Task: estimate the PBEsol result for a neutral Cu monovacancy (14-fold site) in Pd$_5$Cu$_5$B$_2$ (space group F$\bar{4}$3m) (24-atom cell, chemical potentials of the pure elements).
Answer: formation enthalpy 1.27 eV

Q: What does PBEsol+D3(BJ) give for a neutral In monovacancy (site 3 of 3) in In$_5$Sn$_2$Bi$_4$ (space group P2/m) (33-atom cell, chemical potentials of the pure elements) (remark: doubtful: it includes the strain energy of another functional's geometry)?
A: The formation enthalpy is 0.65 eV.

Task: estimate the PET-MAD-S 1.6 (machine-learned potential) result for neutral B at an interstitial site in TiIr$_2$Ga (space group I4/mmm) (32-atom cell, chemical potentials of the pure elements).
Answer: formation enthalpy 2.06 eV

Task: estimate the SCAN+rVV10 result for a neutral Sb monovacancy in Hf$_6$VSb$_2$ (space group P31m) (27-atom cell, chemical potentials of the pure elements) (remark: doubtful: it includes the strain energy of another functional's geometry).
Answer: formation enthalpy 4.11 eV